{"formula": "electron-impact ion-pair formation from gas-phase W(CO)₄(NH₃) producing W(CO)₃(NH₃)⁻ and CO⁺", "xc": "B2GP-PLYP-D3(BJ)//ωB97X-D3(BJ)", "remark": "not checked against measurements", "thermodynamic threshold energy at 0 K [eV]": 14.89}
{"formula": "hydroxylated α-Al₂O₃(0001) slab carrying 15.3 bridging OH groups per square nanometer of surface", "case": "Cl atom (in AlCl; bonded to Al) of the adsorbed product of the step O-H* + O-AlMeCl* → (O)2AlCl* + CH4 (earlier: AlMe2Cl monomer binds at O-H and loses Me as CH4), adsorbate coverage of 0.73 per nm²", "xc": "r2SCAN on r2SCAN+rVV10 geometries", "remark": "the product may have lower forms", "initial-state Bader charge of Cl (no core hole) [e]": -0.84, "Bader atomic charge q(Cl) in the core-hole final state, hole charge counted [e]": 0.03, "number of electrons gained by the adsorbate on core-hole formation from Bader analysis, which overestimates the charge transfer": 0.13}
{"formula": "cleavage of adsorbed TaNI₄ into adsorbed TaI₄ and one N adatom on the N-terminated (101̄1) face of epsilon-TaN", "xc": "r2SCAN+rVV10//rev-vdW-DF2", "remark": "this method puts whole depositions too far uphill", "reaction energy with each species adsorbed separately [eV]": 0.73}
{"formula": "(100) silicon substrate, originally bare with buckled dimers in a p(2×2) pattern, that has taken up 1.7 × 10¹⁴ F atoms cm⁻²", "case": "recoil ejection of SiF from the surface, individual trajectory after a 8.285 eV surface-normal kick toward the vacuum on SiF as a whole, linked to the slab by 3 Si–Si bonds, its Si located 1.51 Å below the uppermost atom, 1.18 nm² cell at 0 K", "xc": "r2SCAN molecular dynamics", "largest substrate-atom displacement u_max at the instant the emitted SiF gets clear [Å]": 1.16}
{"formula": "a free-standing (001) film of 8 cation layers cut from polar orthorhombic (Pca21) HfO2", "case": "polar axis c, with 1 × (OH⁻ added on the positive face and H⁺ added on the negative face) per 26 Å² cell", "xc": "r2SCAN+rVV10", "remark": "not checked against measurements", "average M–O_2c bond length on the positive polar face [Å]": 1.99, "mean Bader charge of 2-coordinate oxygen at the positively polarised face [e]": -1.28, "average M–O_4c bond length on the positive polar face [Å]": 2.20, "mean Bader charge of 4-coordinate oxygen at the positively polarised face [e]": -1.36, "mean length of the bonds from OH to its 2 coordinating metal ions at the positive polar termination [Å]": 2.23, "average net Bader charge of 2-fold cation-coordinated OH at the positive polar surface [e]": -0.70}
{"formula": "MnO (100) surface, no adsorbates", "case": "reaction Mn* + 2 Hacac(g) → Mn vacancy holding 2 H + Mn(acac)2(g) at a top Mn atom (originally bonded to 5 O), 1.35 nm² surface cell", "xc": "RPBE//r2SCAN+rVV10", "remark": "r2SCAN+rVV10 missed its lab check on which materials etch", "total reaction energy per atom removed [eV]": -0.44}
{"formula": "bare Mo(110)", "case": "bis(acetylacetonato)dioxomolybdenum adsorbed on a full inhibitor layer of butanethiol (bound by BuSH → C4H9S* + ½ H2; 5.9 per nm²), less one molecule per cell,, 1.54 nm² cell", "xc": "transition-state theory on r2SCAN+rVV10", "remark": "not checked against measurements; with estimated vibrations", "activation energy of non-dissociative desorption at 250 °C (Arrhenius) [eV]": 0.75, "log10(ν_des / s⁻¹) for desorption of the intact molecule at 250 °C": 18.6, "log10 of the first-order rate constant for molecular desorption in s⁻¹ at 150 °C": 9.6, "log10 of the first-order rate constant for molecular desorption in s⁻¹ at 250 °C": 11.3, "log10 of the first-order rate constant for molecular desorption in s⁻¹ at 350 °C": 12.5}
{"formula": "diamond-cubic Ge", "sg": "Fd3̄m", "case": "Hf substitutional, neutral, Hf relaxed off-center, resembling a vacancy-interstitial pair", "xc": "r2SCAN + T-matrix and Boltzmann transport", "remark": "this method missed its lab check; rough, as its electronic state depends on the k-points", "threshold defect concentration (10% decrease in lattice thermal conductivity κ_lat, 300 K) [per cm³]": 1.5e+18, "threshold defect concentration (50% decrease in lattice thermal conductivity κ_lat, 300 K) [per cm³]": 2.7e+19}
{"formula": "C₂H₂ adsorbed on α-cristobalite SiO₂(101) with a mixed termination of 2.4 trimethylsiloxy and 2.4 OH nm⁻²", "case": "coverage 0.61 per nm², reacted: C3H5 (with CH3 from the surface, on Si)", "xc": "r2SCAN+rVV10", "remark": "not checked against measurements; one of several forms of this termination; other products may be lower", "reactive chemisorption energy, gas-phase reference (negative = exothermic) [eV]": -2.02}
{"formula": "cubic Ag", "sg": "Fm3̄m", "case": "substitutional Bi on the Ag site at the (111) intrinsic stacking fault", "xc": "r2SCAN (VASP)", "remark": "this method missed its lab check", "Δγ per 1% of sites (dilute random solution estimate) [mJ/m²]": -2.6}
{"formula": "β-Si₃N₄(0001) with 6.0 NH₂/nm² and 6.0 NH/nm²", "case": "band of the antisymmetric Mo-F stretch of F bonded to Mo (mixed with the motion of the slab's own bonds; the higher in wavenumber of 2 such; 2 modes per cell) at the reacting site after the step N-MoF5* + NH3 → N-MoF4(NH2)* + HF (earlier: MoF6 binds at N-H and loses F as HF; one surface proton had also moved), cell area 1.5 nm²", "xc": "r2SCAN+rVV10", "remark": "not checked against measurements; the product may have lower forms; less sure, as it couples to atoms that were held", "integrated IR absorption intensity per cell, polarised along the surface normal [km/mol]": 75}
{"formula": "gaseous Ni(OH)(acac)⁺", "case": "doublet, cation of: (acetylacetonato)(hydroxo)nickel", "xc": "ωB97X-D3(BJ)", "remark": "a ground state's spin is unsure", "minimum center–ligand bond length r(Ni–O) [Å]": 1.715, "largest Ni–O separation between centre and ligand [Å]": 2.018, "smallest oxygen–nickel–oxygen angle [degrees]": 89, "∠(O–Ni–O)_max [degrees]": 158}
{"formula": "gaseous Si2H6", "case": "name: disilane", "xc": "CCSD(T)//ωB97X-D3(BJ)", "remark": "not checked against measurements; the ion is at best metastable", "adiabatic electron affinity (EA_a) [eV]": -0.59, "E(neutral) − E(anion) at the anion's equilibrium geometry [eV]": 0.58}
{"formula": "Co(iPr-amd)2 adsorbed on Si-terminated CoSi2(111) precovered with 16.1 Si per nm²", "case": "1.49 nm² cell, iPr-amd: N,N'-diisopropylacetamidinate", "xc": "rev-vdW-DF2", "nearest-neighbour Co_ads–Si_surf distance [Å]": 2.59, "d_max(C-C) within the adsorbate [Å]": 1.54, "maximum Co–N bond distance in the adsorbate [Å]": 1.97, "maximum C–N bond distance in the adsorbate [Å]": 1.47}
{"formula": "InGaZnO₄ quenched into the amorphous state at 270 K ps⁻¹", "case": "O atom (bonded to 2 In and 1 Zn at 1.93 to 2.11 Å), melt-quench model no. 2, without defects", "xc": "HSE06 on r2SCAN geometries", "remark": "such values missed their lab check; a learned potential made the glass", "C_Q (e²qQ/h) of ¹⁷O [MHz]": 5.73}
{"formula": "cubic TaC", "sg": "Fm3̄m", "case": "aluminum impurity atoms dissolved, chemical-potential range limited by precipitation of the pure elements or by vacancies forming spontaneously, without other compounds as competing phases", "xc": "PBEsol on r2SCAN geometries", "remark": "not checked against measurements", "equilibrium Ea for interstitial diffusion from the ground-state site, Ta-rich [eV]": 9.92, "equilibrium Ea for interstitial diffusion from the ground-state site, C-rich [eV]": 10.35}
{"formula": "polar orthorhombic (Pca21) HfO2 with Lu on 3.12% of the cation sites and Ta on 3.12% of the cation sites", "case": "stress-free, one quasi-random Hf30LuTaO64 cell, uniform polarization reversal through the tetragonal structure", "xc": "GGA-PBEsol", "remark": "the same calculation in r2SCAN+rVV10 missed its lab check; real films switch at far lower fields", "intrinsic coercive field for forward switching, from the steepest slope of the energy path [MV/cm]": 18.5, "intrinsic switching field from the maximum slope of the energy path, backward [MV/cm]": 18.5}
{"formula": "amorphous indium gallium zinc oxide with an atomic ratio of In:Ga:Zn = 3:2:1", "case": "O atom (bonded to 3 In and 1 Ga; 3.86 Å from the defect) at interstitial H (charge -1; as H on metal; nearest metals Zn at 1.8 Å, In at 1.9 Å, Ga at 2.9 Å, Zn at 3.1 Å and In at 3.1 Å)", "xc": "HSE06 on r2SCAN geometries", "remark": "such values missed their lab check; a learned potential made the glass; usually not the lowest form at this charge", "C_Q (e²qQ/h) of ¹⁷O [MHz]": 3.03}
{"formula": "initially bare TiN(100), then modified (N replaced by O: 8.4 per nm²)", "case": "recoil ejection of O from the surface, O bonded to 5 Ti atoms of the slab and 0.18 Å lower than the highest atom, initial velocity along the outward normal, 0.71 nm² supercell, T = 0 K", "xc": "r²SCAN", "remark": "not checked against measurements", "energy required to fully detach neutral O without re-optimisation of any atomic positions [eV]": 8.44}
{"formula": "aqueous conversion of [Mn(NH3)2(OH)(H2O)2]⁺ (trigonal bipyramidal, sextet) to [Mn(NH3)2(OH)(H2O)]⁺ (tetrahedral, sextet)", "case": "water in the balanced reaction taken as liquid", "xc": "r2SCAN-D4/SMD//B3LYP-D4 with no outer waters", "remark": "not checked against measurements", "standard ΔG at 25 °C [kJ mol⁻¹]": -3.1}
{"formula": "the gas-phase dissociative electron attachment e⁻ + GeMe3(NH2) → GeMe2(NH2) + CH3⁻", "xc": "CCSD(T)//ωB97X-D3(BJ)", "remark": "not checked against measurements", "thermodynamic threshold energy at 0 K [eV]": 3.33}
{"formula": "amorphous indium gallium zinc oxide with an atomic ratio of In:Ga:Zn = 1:3:2", "case": "O atom (neighbours Ga at 1.81 Å (which has 4 O), Ga at 1.82 Å (3 O), Zn at 1.99 Å (5 O); 2.82 Å from the defect) at an O vacancy (charge +1; the missing O was bonded to 2 Ga and 1 Zn; nearest metals Ga at 1.8 Å, Ga at 1.9 Å, Zn at 2.7 Å, Ga at 3.5 Å and Zn at 3.6 Å)", "xc": "HSE06 on r2SCAN geometries", "remark": "a learned potential made the glass; this form is never the stable one in HSE06", "local s spin magnetization inside the PAW sphere [electrons]": 0.004, "atomic p spin population (PAW sphere) [electrons]": 0.059}
{"formula": "gas-phase dissociation AsH2(OSiMe3)⁺ → AsH2 + OSiMe3⁺ (rearranged)", "xc": "ωB97M-V//ωB97X-D3(BJ)", "remark": "not checked against measurements", "ΔE_diss(0 K) [eV]": 0.56}
{"formula": "β-SiC", "case": "I-for-C substitution", "xc": "r2SCAN with HSE06 band edges", "remark": "an unsure finite-size correction; such peaks were too low in GaN", "peak emission energy Eem for hole capture at charge +2 (if radiative) [eV]": 1.27}